Relaxed structures from a DFT study of these cases:
- C on O's site with added H near the interface of amorphous HfO2 on amorphous In3GaZn2O8
- C on O's site near the interface of amorphous HfO2 on amorphous In3GaZn2O8

They can include metastable forms and reference structures, such as a clean host or a free molecule. Learned potentials proposed many of the starting structures, and made any amorphous part.

A periodic cell (CGa10HHf40In30O159Zn20, charge -1), relaxed in HSE06:
261
Lattice="11 0 0 0 11 0 0 0 26.6804" pbc="T T T"
O 4.336 5.773 0.315
In 1.705 9.236 0.261
O 5.028 0.031 0.519
Ga 0.821 4.07 0.748
O 3.466 8.281 0.7
O 10.492 5.385 0.918
In 9.634 1.821 0.961
Zn 5.055 1.888 1.095
O 0.401 7.774 1.107
O 7.022 5.312 1.426
Zn 6.894 7.403 1.421
O 7.42 9.667 1.457
O 8.849 7.354 1.564
In 9.593 9.397 1.797
In 1.881 0.937 1.915
O 0.582 2.582 1.906
In 4.829 9.515 1.937
O 0.677 10.207 1.886
O 1.927 5.061 1.957
In 3.645 6.519 2.089
Zn 7.205 0.422 2.274
O 3.536 2.156 2.403
Zn 5.929 4.133 2.435
In 8.883 5.268 2.358
Ga 0.719 6.454 2.396
O 9.217 0.409 2.485
O 6.426 2.288 2.517
O 5.356 7.624 2.739
O 9.149 3.205 2.787
O 3.083 10.403 2.903
O 2.105 7.363 3.242
Zn 3.003 3.811 3.267
O 4.587 5.03 3.426
O 5.742 10.712 3.507
O 10.482 5.975 3.654
In 1.501 9.249 3.693
Zn 4.187 0.847 3.811
O 10.228 9.101 3.885
Zn 7.731 2.429 4.004
In 10.962 3.358 4.019
O 7.886 5.608 4.246
O 0.599 1.294 4.319
In 9.89 0.116 4.547
In 5.739 6.573 4.646
O 1.821 3.986 4.746
In 9.206 7.382 4.676
O 7.246 8.094 4.793
O 7.963 0.679 4.957
In 6.585 9.926 5.273
O 3.401 1.337 5.441
O 7.056 3.074 5.726
O 9.788 3.692 5.674
O 3.799 6.885 5.653
O 1.791 9.224 5.734
Ga 8.066 4.643 5.874
In 2.564 5.252 6.214
O 4.67 9.702 6.243
In 1.468 1.182 6.259
O 6.293 5.52 6.332
O 10.613 0.029 6.545
O 9.861 7.919 6.549
Ga 3.313 8.44 6.506
Ga 4.176 0.394 6.83
Zn 5.477 3.578 6.856
In 7.545 1.357 7.042
Zn 0.28 9.166 6.979
O 7.388 10.273 7.135
O 5.473 1.544 7.368
O 3.801 4.24 7.469
O 8.772 5.324 7.469
O 0.988 5.507 7.473
In 10.522 3.98 7.715
O 2.662 0.277 7.829
O 0.807 2.274 7.935
Ga 9.125 7.059 7.96
O 8.997 2.299 8.127
Zn 6.367 6.061 8.15
O 2.834 8.078 8.254
In 10.275 0.565 8.584
O 7.514 7.567 8.742
O 6.301 4.074 8.752
O 0.491 9.747 8.857
Zn 1.444 6.707 8.967
In 6.996 9.688 9.072
O 10.409 7.035 9.28
Zn 5.292 1.233 9.392
O 7.139 0.813 9.511
Zn 2.001 1.998 9.459
In 4.294 4.449 9.512
In 2.597 9.833 9.466
O 4.777 10.3 9.603
O 9.07 10.001 9.727
In 7.96 3.416 9.775
O 10.035 4.272 9.813
O 5.256 6.408 9.784
O 3.934 2.455 9.891
O 2.654 5.617 10.238
Ga 10.522 8.799 10.274
O 10.463 1.194 10.506
O 2.314 0.452 10.747
O 1.383 7.981 10.693
Ga 9.81 5.934 10.795
In 3.736 7.249 10.947
In 6.981 7.094 10.995
O 6.544 9.074 11.1
In 8.463 0.526 11.184
O 1.543 2.953 11.24
O 8.011 5.37 11.174
O 9.194 7.704 11.325
Ga 5.066 10.108 11.554
C 8.237 2.597 11.743
In 10.451 2.995 11.657
O 3.492 9.102 11.734
Zn 0.742 0.387 11.835
In 3.539 1.92 11.94
O 4.003 4.045 12.143
In 1.99 4.778 12.1
O 10.868 9.662 12.075
O 5.39 0.857 12.202
H 7.254 2.564 12.23
O 10.869 5.286 12.205
O 5.277 6.777 12.494
In 1.397 8.35 12.789
Zn 8.166 4.305 12.913
O 8.032 10.57 13.01
In 9.157 8.773 13.11
O 10.869 1.485 13.194
Ga 4.965 5.114 13.243
O 2.387 6.517 13.351
O 2.657 1.02 13.604
O 5.227 9.849 13.697
O 6.45 4.222 13.781
O 10.732 7.575 13.931
O 1.234 3.941 13.986
O 7.717 7.641 14.017
Zn 5.867 8.023 13.953
Hf 6.416 0.384 14.173
Hf 0.071 5.662 14.399
Zn 3.409 10.37 14.352
O 9.251 4.713 14.461
Zn 9.829 0.748 14.709
Hf 1.221 2.058 14.691
O 2.264 8.781 14.721
O 4.344 5.306 15.003
O 5.281 1.945 15.065
O 8.118 0.45 15.37
Hf 3.15 6.975 15.365
O 0.528 10.978 15.433
Zn 8.321 6.698 15.532
O 10.465 2.462 15.68
Hf 5.88 3.913 15.73
O 4.917 7.974 15.672
O 1.54 5.889 15.927
O 2.507 2.414 16.238
O 5.914 10.786 16.184
O 10.065 6.003 16.302
O 3.167 10.753 16.312
O 7.545 2.824 16.363
Hf 9.303 3.91 16.432
O 6.993 5.457 16.394
Hf 1.42 9.754 16.666
Hf 4.392 1.26 16.817
O 7.67 7.955 17.035
Hf 5.836 8.944 17.185
Hf 7.811 0.932 17.293
O 4.749 3.405 17.326
O 2.549 7.839 17.331
O 10.845 8.326 17.397
O 0.143 4.114 17.633
Hf 0.667 6.452 17.695
O 9.49 10.697 17.659
Hf 2.017 3.327 17.919
O 8.647 4.653 18.231
O 5.973 1.283 18.317
O 9.258 2.071 18.275
Hf 7.098 6.031 18.346
Hf 9.061 8.822 18.321
O 5.343 7.397 18.428
O 4.525 9.887 18.536
O 7.245 10.028 18.52
O 1.32 10.683 18.484
O 3.394 1.924 18.677
O 2.204 5.173 18.751
O 0.919 2.131 19.136
Hf 10.503 0.565 19.229
Hf 5.267 3.01 19.431
Hf 10.053 3.673 19.444
O 6.002 4.829 19.351
Hf 3.624 8.141 19.35
O 10.696 5.877 19.53
O 8.373 7.201 19.487
O 1.497 7.713 19.751
O 10.033 9.501 19.992
Hf 5.92 10.699 20.022
Hf 2.523 0.679 20.063
O 6.839 2.451 20.518
O 4.535 1.037 20.717
O 9.853 1.936 20.719
Hf 1.539 5.78 20.651
O 3.634 6.585 20.665
O 2.739 9.705 20.724
O 8.731 4.505 20.75
O 5.111 9.047 20.924
O 0.669 0.187 21.002
O 0.501 3.991 21.044
O 4.316 3.694 21.146
Hf 9.31 6.352 21.136
Hf 0.723 9.083 21.181
O 7.351 10.66 21.379
O 2.324 1.926 21.703
O 0.111 6.985 21.898
Hf 7.487 3.497 22.002
Hf 0.348 2.145 22.069
O 8.049 7.617 22.095
Hf 4.401 5.495 22.218
O 6.416 5.219 22.391
O 2.269 5.641 22.544
Hf 4.163 2.15 22.641
Hf 3.918 9.142 22.575
Hf 8.219 9.532 22.656
O 1.973 8.566 22.813
O 10.232 9.413 22.793
O 4.209 0.039 23.113
O 8.859 5.372 23.087
O 6.196 2.365 23.265
O 8.885 2.624 23.289
O 4.806 7.374 23.274
O 4.042 4.052 23.629
O 0.61 0.677 23.721
O 0.423 3.246 23.814
Hf 7.266 6.594 23.796
Hf 1.348 6.878 23.818
O 7.287 8.653 24.259
O 8.618 10.917 24.25
Hf 9.719 4.213 24.547
O 3.211 1.831 24.556
Hf 7.536 1.709 24.678
Hf 10.516 10.255 24.684
O 3.754 9.207 24.837
O 6.138 0.197 24.94
O 10.935 5.915 24.909
O 5.761 5.807 24.997
O 2.809 6.312 25.042
O 0.591 8.514 25.232
Hf 4.127 0.12 25.253
Hf 1.169 1.905 25.256
O 8.04 3.512 25.493
O 8.409 6.258 25.485
Hf 3.847 4.339 25.593
Hf 4.491 7.396 25.575
Hf 7.301 9.893 26.065
O 10.842 0.58 26.188
O 10.591 3.124 26.204
O 9.303 9.153 26.212
O 2.159 3.516 26.275
Zn 6.76 4.698 26.302
O 5.268 3.193 26.394
Hf 10.021 7.111 26.361
O 2.369 0.289 26.492
O 6.041 8.31 26.546
O 7.948 0.968 26.634

A periodic cell (CGa10HHf40In30O159Zn20, charge +6, net moment 1 μB), relaxed in HSE06:
261
Lattice="11 0 0 0 11 0 0 0 26.6804" pbc="T T T"
O 6.116 8.375 0.016
In 1.739 9.234 0.264
O 4.407 5.781 0.376
O 5.073 0.037 0.561
Ga 0.841 4.054 0.737
O 3.488 8.272 0.749
In 9.673 1.77 0.923
O 10.515 5.372 0.905
Zn 5.008 1.909 1.087
O 0.405 7.777 1.153
O 7.05 5.257 1.435
Zn 6.899 7.27 1.463
O 7.474 9.674 1.46
O 8.849 7.339 1.638
In 9.751 9.303 1.775
O 0.6 2.573 1.903
O 1.959 5.056 1.945
O 0.744 10.195 1.922
In 1.913 0.932 1.952
In 4.813 9.517 1.972
In 3.663 6.525 2.131
Zn 7.15 0.491 2.178
In 8.92 5.2 2.331
O 9.161 0.277 2.39
O 3.557 2.148 2.447
Ga 0.75 6.428 2.413
O 6.394 2.304 2.505
Zn 5.889 4.155 2.459
O 9.182 3.133 2.767
O 5.393 7.628 2.782
O 3.131 10.413 2.983
Zn 3.006 3.814 3.237
O 2.118 7.315 3.337
O 4.584 5.054 3.512
O 5.801 10.702 3.516
O 10.519 5.873 3.646
In 1.577 9.229 3.727
Zn 4.255 0.869 3.843
Zn 7.729 2.445 3.918
O 10.32 9.083 3.914
In 0.004 3.34 3.975
O 7.929 5.603 4.233
O 0.675 1.247 4.26
In 9.938 0.115 4.444
In 9.244 7.356 4.58
O 1.845 3.953 4.747
In 5.785 6.609 4.664
O 8.018 0.682 4.864
O 7.312 8.091 4.874
In 6.651 9.931 5.284
O 3.527 1.316 5.537
O 7.059 3.095 5.644
O 9.804 3.622 5.664
Ga 8.1 4.633 5.83
O 3.861 6.99 5.776
O 1.889 9.418 5.817
In 2.654 5.293 6.07
In 1.562 0.992 6.177
O 6.36 5.519 6.334
O 10.595 0.083 6.504
O 10.049 7.739 6.458
O 4.816 9.733 6.47
Ga 3.378 8.554 6.605
In 7.697 1.424 6.819
Zn 5.476 3.621 6.806
Zn 0.191 9.217 6.825
Ga 4.351 0.47 6.948
O 7.505 10.368 7.156
O 1.059 5.541 7.358
O 5.678 1.583 7.47
In 10.719 3.953 7.546
O 3.761 4.249 7.454
O 8.844 5.175 7.541
O 0.836 2.192 7.877
Ga 9.325 6.938 7.883
O 2.828 0.342 7.962
Zn 6.434 6.138 8.106
O 8.946 2.207 8.232
O 2.921 8.204 8.43
In 10.352 0.676 8.611
O 7.739 7.529 8.553
O 6.254 3.98 8.661
O 0.382 9.775 8.743
Zn 1.569 6.693 8.779
In 7.185 9.484 8.974
Zn 2.304 2.043 9.14
O 10.591 7.115 9.317
Zn 5.81 1.895 9.431
In 8.155 3.891 9.397
In 4.255 4.554 9.478
In 2.354 9.987 9.546
O 10.232 4.343 9.706
O 5.468 6.245 9.78
O 9.02 10.176 9.776
O 4.035 2.534 9.901
O 6.339 0.111 10.068
Ga 10.358 8.88 10.139
O 2.738 6.064 10.246
In 4.175 7.639 10.518
O 2.052 0.724 10.639
O 10.273 1.233 10.734
O 7.33 2.497 10.732
Ga 9.893 6.066 10.8
O 6.24 8.675 10.782
O 8.182 5.363 10.953
O 3.802 9.573 11.026
O 1.68 3.268 11.109
In 8.278 0.684 11.171
O 0.897 9.113 11.229
O 9.221 7.86 11.343
In 10.685 3.192 11.409
In 7.018 6.909 11.436
Ga 5.496 10.315 11.572
Zn 0.627 0.188 11.834
In 3.294 2.01 11.879
In 2.093 5.098 12.01
O 3.997 4.129 12.1
O 10.979 5.474 12.165
Zn 6.411 2.923 12.327
O 5.283 1.243 12.447
O 5.048 6.844 12.489
O 7.428 10.516 12.69
C 9.317 3.076 13.124
In 8.871 8.918 13.134
O 8.489 2.115 13.196
In 0.956 8.551 13.2
O 10.385 10.362 13.166
Ga 4.845 5.202 13.29
O 2.18 0.885 13.408
O 2.051 6.637 13.505
O 5.032 9.946 13.527
O 6.33 4.209 13.691
O 7.447 7.528 13.692
Zn 5.613 8.117 13.907
O 1.371 3.916 14.02
O 9.385 3.975 14.008
O 10.358 7.569 14.02
Hf 6.259 0.437 14.298
Hf 0.01 5.673 14.315
Zn 3.306 10.389 14.295
H 2.12 4.093 14.608
Zn 9.77 0.405 14.787
O 2.203 8.843 14.836
O 4.15 5.258 15.006
O 5.12 1.953 15.104
Hf 1.373 1.518 15.163
O 7.999 0.154 15.375
Zn 8.026 6.677 15.387
Hf 3.026 6.961 15.408
O 10.518 2.178 15.49
O 4.799 7.988 15.631
Hf 5.813 3.879 15.731
O 0.407 10.773 15.65
O 9.635 5.609 15.769
O 1.304 5.982 15.946
O 2.849 0.116 16.128
O 5.657 10.73 16.135
O 7.509 2.709 16.225
O 2.508 2.669 16.277
Hf 9.326 3.663 16.418
O 6.763 5.487 16.362
Hf 4.372 1.27 16.929
O 7.66 7.941 16.91
Hf 1.4 9.604 16.869
Hf 5.791 8.884 17.183
Hf 7.796 0.859 17.307
O 2.524 7.801 17.333
O 4.831 3.336 17.37
O 10.814 8.229 17.397
O 0.133 4.098 17.58
O 9.451 10.67 17.713
Hf 0.789 6.474 17.891
O 9.268 2.084 18.129
Hf 1.989 3.346 18.052
O 8.621 4.606 18.087
O 5.999 1.226 18.335
Hf 7.075 5.963 18.336
Hf 9.006 8.767 18.32
O 5.332 7.382 18.428
O 7.186 9.964 18.449
O 4.438 9.888 18.462
O 1.324 10.623 18.556
O 3.373 1.899 18.707
O 2.227 5.187 18.799
O 0.875 2.076 19.113
Hf 10.475 0.53 19.28
Hf 10.008 3.673 19.429
O 5.992 4.814 19.385
O 8.336 7.166 19.449
Hf 5.289 2.988 19.507
O 10.678 5.852 19.528
Hf 3.678 8.122 19.476
O 1.515 7.656 19.713
O 10.043 9.429 19.966
Hf 5.901 10.666 20.024
Hf 2.518 0.652 20.136
O 6.872 2.43 20.521
O 4.538 1.003 20.73
O 9.812 1.939 20.668
O 8.674 4.525 20.669
O 3.615 6.546 20.732
Hf 1.534 5.744 20.766
O 2.712 9.677 20.767
O 5.067 9.007 20.891
O 0.625 0.165 21.028
O 0.492 3.958 21.002
Hf 9.295 6.345 21.148
O 4.316 3.667 21.184
Hf 0.702 9.052 21.216
O 7.367 10.598 21.316
O 2.302 1.907 21.73
O 0.13 6.959 21.886
Hf 7.522 3.485 22.017
Hf 0.308 2.114 22.095
O 8.046 7.603 22.097
Hf 4.424 5.469 22.285
O 6.433 5.189 22.427
O 2.271 5.594 22.623
Hf 3.911 9.117 22.638
Hf 4.166 2.13 22.685
Hf 8.21 9.514 22.661
O 1.97 8.547 22.847
O 10.222 9.382 22.788
O 8.888 5.328 23.047
O 4.226 0.013 23.132
O 6.223 2.345 23.251
O 8.933 2.586 23.266
O 4.815 7.358 23.292
O 0.599 0.659 23.72
O 4.076 4.031 23.684
O 0.455 3.23 23.805
Hf 7.29 6.563 23.804
Hf 1.395 6.868 23.89
O 7.261 8.629 24.271
O 8.623 10.878 24.269
Hf 9.756 4.19 24.544
O 3.217 1.794 24.563
Hf 7.55 1.7 24.664
Hf 10.539 10.222 24.688
O 6.156 0.192 24.935
O 10.971 5.886 24.921
O 3.791 9.188 24.879
O 5.805 5.837 25.045
O 2.868 6.339 25.113
Hf 4.152 0.112 25.286
Hf 1.197 1.881 25.256
O 0.613 8.482 25.262
O 8.063 3.489 25.469
O 8.454 6.235 25.471
Hf 3.858 4.357 25.64
Hf 4.548 7.399 25.638
Hf 7.352 9.898 25.999
O 10.872 0.536 26.196
O 10.613 3.096 26.193
O 9.326 9.121 26.227
O 2.181 3.497 26.279
Zn 6.774 4.638 26.306
O 5.28 3.19 26.393
Hf 10.049 7.071 26.357
O 2.404 0.279 26.526
O 7.946 0.93 26.654

A periodic cell (CGa10HHf40In30O159Zn20, charge +4, net moment 1 μB), relaxed in HSE06:
261
Lattice="11 0 0 0 11 0 0 0 26.6804" pbc="T T T"
O 4.389 5.779 0.347
In 1.745 9.234 0.258
O 5.075 0.01 0.53
Ga 0.86 4.066 0.735
O 3.501 8.283 0.745
In 9.677 1.808 0.927
O 10.533 5.379 0.91
Zn 5.065 1.868 1.082
O 0.447 7.769 1.126
O 7.053 5.316 1.433
Zn 6.943 7.407 1.429
O 7.455 9.649 1.472
O 8.899 7.352 1.621
In 9.651 9.396 1.772
In 1.926 0.927 1.922
O 0.633 2.587 1.91
O 1.981 5.069 1.936
O 0.735 10.197 1.903
In 4.87 9.518 1.965
In 3.682 6.537 2.111
Zn 7.23 0.418 2.219
In 8.921 5.245 2.324
O 9.266 0.403 2.447
O 3.581 2.135 2.438
Zn 5.912 4.133 2.382
Ga 0.764 6.44 2.397
O 6.44 2.281 2.479
O 9.204 3.195 2.77
O 5.405 7.63 2.775
O 3.137 10.406 2.96
Zn 3.032 3.817 3.206
O 2.133 7.318 3.338
O 4.62 5.039 3.465
O 10.539 5.906 3.647
O 5.789 10.707 3.552
In 1.568 9.231 3.696
Zn 4.239 0.859 3.84
Zn 7.765 2.432 3.885
O 10.316 9.103 3.9
In 0.02 3.353 3.964
O 7.957 5.614 4.246
O 0.694 1.267 4.298
In 9.968 0.126 4.46
In 5.816 6.576 4.623
In 9.276 7.376 4.581
O 1.86 3.974 4.71
O 8.035 0.668 4.864
O 7.331 8.075 4.87
In 6.648 9.904 5.27
O 3.539 1.269 5.561
O 7.082 3.093 5.617
O 9.846 3.647 5.67
O 3.873 6.964 5.743
Ga 8.137 4.626 5.824
O 1.885 9.424 5.807
In 2.614 5.319 6.051
In 1.58 0.953 6.176
O 6.365 5.51 6.322
O 10.627 0.038 6.546
O 10.051 7.77 6.478
O 4.818 9.687 6.474
Ga 3.368 8.515 6.586
Zn 5.491 3.629 6.727
In 7.671 1.408 6.794
Zn 0.247 9.19 6.92
Ga 4.38 0.418 6.954
O 7.444 10.367 7.147
O 3.746 4.166 7.333
O 1.071 5.538 7.402
O 5.66 1.597 7.474
O 8.86 5.169 7.549
In 10.745 3.95 7.575
O 0.88 2.174 7.881
Ga 9.28 6.954 7.873
O 2.873 0.274 8.008
O 8.955 2.249 8.131
Zn 6.329 6.165 8.094
O 2.86 8.157 8.355
O 7.657 7.511 8.482
In 10.334 0.694 8.585
O 6.207 4.039 8.646
Zn 1.496 6.721 8.892
O 0.4 9.801 8.906
In 7.122 9.445 8.957
Zn 2.391 1.921 9.06
In 8.156 3.881 9.325
In 4.204 4.571 9.319
O 10.521 7.135 9.298
Zn 5.795 1.915 9.418
In 2.389 9.91 9.606
O 8.973 10.182 9.647
O 10.232 4.306 9.79
O 5.295 6.371 9.762
O 3.998 2.57 9.942
O 6.322 0.111 10.025
O 2.63 5.659 10.191
Ga 10.27 8.902 10.202
O 10.151 1.372 10.602
O 2.072 0.797 10.709
O 7.341 2.489 10.656
In 3.821 7.517 10.69
Ga 9.798 6.017 10.754
O 8.061 5.3 10.903
O 1.773 8.121 10.885
O 6.44 8.749 10.907
O 3.927 9.616 10.979
In 8.227 0.629 11.061
O 9.081 7.738 11.23
In 6.886 6.849 11.385
Ga 5.542 10.268 11.565
In 10.422 3.166 11.701
Zn 0.521 0.413 11.769
In 3.562 1.829 11.919
O 10.772 9.63 11.931
In 1.837 4.827 11.973
O 10.829 5.518 12.206
Zn 6.491 3.028 12.256
O 3.683 3.938 12.302
O 5.534 1.205 12.378
O 4.918 6.821 12.494
O 7.862 10.56 12.8
In 1.206 8.278 12.857
In 9.008 8.786 13.024
O 10.829 1.378 13.258
C 8.915 3.186 13.31
Ga 4.577 5.179 13.305
O 8.04 2.253 13.435
O 2.103 6.387 13.499
O 5.262 9.99 13.528
O 2.661 0.982 13.561
O 6.144 4.28 13.594
O 7.485 7.487 13.664
O 1.004 3.835 13.937
Zn 5.676 8.11 13.888
O 10.527 7.647 13.959
O 9.127 4.024 14.226
Hf 6.486 0.529 14.274
Hf 0.073 5.67 14.376
Zn 3.452 10.363 14.368
O 2.28 8.787 14.591
Zn 9.85 0.523 14.712
Hf 1.273 1.946 14.65
O 5.171 1.959 15.061
O 4.231 5.348 15.114
O 8.171 0.172 15.395
Zn 8.063 6.746 15.365
Hf 3.043 7.017 15.415
O 0.576 -0.001 15.469
O 4.837 8.06 15.61
Hf 5.771 3.876 15.678
O 10.396 2.306 15.817
O 9.71 5.776 15.851
O 1.367 5.975 15.971
O 2.44 2.416 16.23
O 5.889 10.838 16.164
O 7.431 2.682 16.3
O 7.039 5.312 16.33
O 3.155 10.733 16.297
Hf 9.086 3.909 16.535
H 10.517 1.869 16.67
Hf 1.421 9.758 16.756
Hf 4.359 1.26 16.871
O 7.619 7.935 16.927
Hf 5.782 8.965 17.17
Hf 7.778 0.858 17.311
O 4.733 3.389 17.298
O 2.509 7.877 17.284
O 10.796 8.252 17.374
O 0.079 4.152 17.585
O 9.495 10.692 17.695
Hf 1.962 3.335 17.922
Hf 0.784 6.523 17.872
O 9.232 2.102 18.194
O 5.954 1.26 18.337
O 8.602 4.681 18.257
Hf 7.035 6.051 18.312
Hf 9.03 8.787 18.309
O 5.321 7.396 18.376
O 4.51 9.892 18.519
O 7.218 9.998 18.465
O 1.302 10.673 18.504
O 3.357 1.931 18.68
O 2.218 5.164 18.76
O 0.85 2.121 19.072
Hf 10.47 0.539 19.296
O 5.966 4.842 19.309
O 8.327 7.183 19.443
Hf 5.255 3.019 19.464
Hf 10.067 3.678 19.464
O 10.696 5.873 19.542
Hf 3.683 8.143 19.464
O 1.535 7.663 19.693
O 10.042 9.437 19.964
Hf 5.905 10.697 20.031
Hf 2.519 0.678 20.106
O 6.839 2.469 20.502
O 4.524 1.021 20.718
O 9.836 1.938 20.701
Hf 1.555 5.739 20.728
O 3.642 6.558 20.707
O 2.716 9.695 20.733
O 8.745 4.501 20.75
O 5.078 9.017 20.9
O 0.644 0.169 21.012
O 0.525 3.96 21.019
O 4.321 3.688 21.168
Hf 9.299 6.355 21.151
Hf 0.714 9.055 21.209
O 7.37 10.626 21.328
O 2.308 1.912 21.717
O 0.137 6.968 21.874
Hf 7.503 3.487 22.014
Hf 0.323 2.12 22.115
O 8.046 7.619 22.083
Hf 4.432 5.483 22.283
O 6.444 5.21 22.396
O 2.281 5.614 22.592
Hf 3.915 9.127 22.626
Hf 4.175 2.14 22.67
Hf 8.228 9.53 22.659
O 1.978 8.548 22.819
O 10.245 9.395 22.779
O 4.24 0.02 23.117
O 8.895 5.383 23.082
O 6.221 2.342 23.253
O 8.932 2.615 23.269
O 4.82 7.375 23.286
O 0.617 0.669 23.717
O 4.072 4.03 23.661
O 0.462 3.244 23.815
Hf 7.297 6.592 23.816
Hf 1.382 6.868 23.874
O 8.647 10.911 24.241
O 7.315 8.646 24.262
Hf 9.749 4.206 24.548
O 3.233 1.801 24.555
Hf 7.564 1.693 24.677
Hf 10.535 10.239 24.691
O 6.166 0.187 24.942
O 10.96 5.903 24.921
O 3.756 9.192 24.856
O 5.782 5.804 24.997
O 2.839 6.306 25.082
O 0.616 8.498 25.243
Hf 4.159 0.106 25.267
Hf 1.208 1.89 25.26
O 8.067 3.503 25.474
O 8.439 6.251 25.501
Hf 3.88 4.345 25.628
Hf 4.528 7.392 25.609
Hf 7.326 9.883 26.073
O 10.884 0.555 26.189
O 10.627 3.112 26.198
O 9.33 9.141 26.221
O 2.199 3.492 26.282
Zn 6.804 4.697 26.3
O 5.299 3.203 26.424
Hf 10.059 7.099 26.372
O 2.412 0.288 26.512
O 7.976 0.953 26.633
O 6.077 8.3 26.559
